Calculated properties

MS-B86bl gives TaTiSi2 in P2_1/m (4/4 superlattice) a formation enthalpy of -0.55 eV/atom.